First-principles data

rev-vdW-DF2 run on c-C(CH₂CO)CHCHCHCH/Ir(100) (remark: this method missed its lab check) finished: formation energy taking H₂O(g), CH₄(g) and H₂(g) as reference states = 5.00 eV
RPBE//rev-vdW-DF2 run on Ta(N(CH3)2)2 adsorbed on Al-terminated Al3Ta(110) precovered with 17.2 Al per nm², surface cell area 1.4 nm² (remark: the same calculation in rev-vdW-DF2 missed its lab check on clean surfaces) finished: formation energy relative to Ta(s), CH₄(g), NH₃(g) and H₂(g) = 4.82 eV, coverage-induced change in adsorption energy from the clean surface (positive if weaker) = 0.13 eV
RPBE//rev-vdW-DF2 run on Ni(CH2CHCH2)Cp adsorbed on Al-terminated Ni2Al3(10-11) (remark: the same calculation in rev-vdW-DF2 missed its lab check) finished: formation energy relative to gaseous Ni(CH2CHCH2)Cp = -0.37 eV, formation energy E_f with respect to solid nickel and gaseous CH₄ and H₂ = 10.26 eV
rev-vdW-DF2 run on Cu(CH3) adsorbed on Al/Cu-terminated θ-CuAl2(101) (remark: this method missed its lab check) finished: formation energy E_f with respect to solid copper and gaseous CH₄ and H₂ = 0.53 eV
HISS run on single indium vacancy near the interface of fully strained In₀.₅Ga₀.₅As on (001)-oriented InP, 8.1 Å into the In0.5Ga0.5As from interface 1, at a site bonded to 4 As, Fermi level at the VBM of In0.5Ga0.5As, against tetragonal In (remark: one site in one model; the defect moves or rebonds away from this site; a hybrid's energy for a metal is a doubtful reference; not checked against measurements) finished: E_f (q = +3) = 2.84 eV, E_f (q = +2) = 3.28 eV, E_f (q = 0) = 4.37 eV
HISS run on interstitial H near the interface of orthorhombic Hf0.5Zr0.5O2(100) on amorphous Al2O3, 0.9 Å into the orthorhombic Hf0.5Zr0.5O2 from interface 2, bonded to 1 O at charge +1, bonded to 1 Al + 1 Hf + 1 Zr at charge -1, Fermi level at the VBM of orthorhombic Hf0.5Zr0.5O2, against H2 molecules (remark: one site in one model; the H stays a proton, with its electrons on the stack's own atoms; not checked against measurements) finished: E_f (q = 0) = 2.33 eV
RPBE//rev-vdW-DF2 run on SiH₂I adsorbed at 2.9 PF₃ nm⁻² precoverage on the Ni-terminated δ-Ni₂Si(100) surface (axes b<a<c), surface cell area 1.05 nm² (remark: the same calculation in rev-vdW-DF2 missed its lab check on clean surfaces; the layer rearranges into a higher form than its reference, and a lower one may exist) finished: formation energy taking SiH₄(g), HI(g) and H₂(g) as reference states = -1.41 eV
r2SCAN+rVV10//rev-vdW-DF2 run on N(CH₃)₂ adsorbed on Al/Cu-terminated η2-CuAl(001) (axes b < c < a) (remark: the same calculation in rev-vdW-DF2 missed its lab check) finished: formation energy taking CH₄(g), NH₃(g) and H₂(g) as reference states = 0.99 eV
optB88-vdW//rev-vdW-DF2 run on SiI₂OCH(CH₃)₂* on Si/Ti-terminated Ti₅Si₃(0001) (remark: the same calculation in rev-vdW-DF2 missed its lab check; the program warned about an electronic state; some starts fell apart, so it may be short-lived) finished: ΔE_f (references: CH₄(g), H₂O(g), SiH₄(g), HI(g), H₂(g)) = -3.67 eV
r2SCAN run on near-interface H_i at the GaN(0001)/pseudomorphic Al₀.₅Ga₀.₅N interface, 0.1 Å into the Al0.5Ga0.5N from interface 2, the N face, (000-1), of GaN against Al0.5Ga0.5N, bonded to 1 Ga + 1 N at charge +1, bonded to 2 Al + 1 Ga at charge -1, Fermi level at the VBM of GaN, against H2 molecules (remark: one site in one model; not checked against measurements) finished: E_f (q = +1) = -0.05 eV, E_f (q = 0) = 2.87 eV, E_f (q = -1) = 4.14 eV
rev-vdW-DF2 run on SiHCl₂* on Si-terminated NbSi₂(101̄2) precovered by CH₃O* at 7.8 nm⁻², surface cell area 1.53 nm² (remark: this method missed its lab check on clean surfaces; the surface itself rearranges) finished: formation energy taking HCl(g), SiH₄(g) and H₂(g) as reference states = -1.02 eV, coverage-induced change in adsorption energy from the clean surface (positive if weaker) = 1.47 eV
HISS run on a Si vacancy near the interface of SiO2 on the polar faces of 4H-SiC (model 3), 5.8 Å into the 4H-SiC from interface 1, the Si face, (0001), of 4H-SiC against SiO2, at a site bonded to 4 C, Fermi level at the VBM of 4H-SiC, against Si (remark: one site in one model; the defect moves or rebonds away from this site; not checked against measurements) finished: E_f (q = +2) = 3.80 eV, E_f (q = 0) = 7.68 eV
optB88-vdW//rev-vdW-DF2 run on Hf(MeCp)(CH3) adsorbed on Hf/N-terminated HfN(100) (remark: the same calculation in rev-vdW-DF2 missed its lab check) finished: formation energy E_f with respect to solid hafnium and gaseous CH₄ and H₂ = 4.63 eV
HSE06 (relaxed in HSE06) run on H_i in a-Al-Sn-Zn-O (Al:Sn:Zn = 1:2:4), average over sites, Fermi energy at the conduction band bottom, with respect to ½H₂ (remark: a learned potential made the glass; not checked against measurements) finished: E_f (q = +1) = -0.45 eV, q = -1 formation energy (hydride-only data for q = -1) = 0.72 eV
rev-vdW-DF2 run on Al(CH₂CHCH₂)(N(CH₃)₂) on the Al-terminated NiAl(100) surface (remark: this method missed its lab check) finished: formation energy relative to Al(s), CH₄(g), NH₃(g) and H₂(g) = 2.06 eV
RPBE//rev-vdW-DF2 run on Cp adsorbed on Si-terminated NiSi2(111) precovered with 5.2 CH3 per nm², 1.15 nm² cell (remark: the same calculation in rev-vdW-DF2 missed its lab check on clean surfaces) finished: reaction energy of formation from gaseous CH₄ and gaseous H₂ = 7.40 eV, coverage-induced change in adsorption energy from the clean surface (positive if weaker) = 0.88 eV